First-principles data

At the r²SCAN+D4 level, rhombohedral V₆MoSe₁₄ [R3] shows a modulus of rigidity (G) of 24 GPa and a Young's modulus (Y) of 61 GPa. At the r²SCAN+rVV10 level, triclinic Li₂Mo₃Te₄ [P-1] shows a modulus of rigidity (G) of 28 GPa and a Young's modulus (Y) of 71 GPa. At the r²SCAN+U level, rhombohedral Mg₁₁Mn₆Fe₆O₃₂ [R32] shows a modulus of rigidity (G) of 71 GPa and a Young's modulus (Y) of 187 GPa. According to r2SCAN, cubic LaIn₃ [Pm-3m] has a modulus of rigidity (G) of 30 GPa and a Young's modulus (Y) of 76 GPa. At the r²SCAN+rVV10 level, CuPt-type In₀.₅Ga₀.₅P shows a modulus of rigidity (G) of 43 GPa and a Young's modulus (Y) of 108 GPa. According to r²SCAN+U, orthorhombic CuZnVO₄ [Imma] has a modulus of rigidity (G) of 58 GPa and a Young's modulus (Y) of 158 GPa. At the r²SCAN+U level, monoclinic tungsten(V) oxide (W₂O₅) [P2/m] shows a modulus of rigidity (G) of 80 GPa and a Young's modulus (Y) of 214 GPa. According to r2SCAN, MgZrBr3 [C2/m] has a modulus of rigidity (G) of 7 GPa and a Young's modulus (Y) of 18 GPa. According to r2SCAN, trigonal Na₃Ge₅SbO₁₄ [P321] has a modulus of rigidity (G) of 39 GPa and a Young's modulus (Y) of 100 GPa. According to r2SCAN, monoclinic ordered Mg₀.₅Cd₀.₅BeS₂ [Pc] has a modulus of rigidity (G) of 35 GPa and a Young's modulus (Y) of 91 GPa. According to r2SCAN, tetragonal Hf₄ZrN₄ [I4/m] has a modulus of rigidity (G) of 128 GPa and a Young's modulus (Y) of 326 GPa. At the r²SCAN+rVV10 level, orthorhombic palladium(IV) oxide (PdO₂) [Pnnm] shows a modulus of rigidity (G) of 93 GPa and a Young's modulus (Y) of 243 GPa.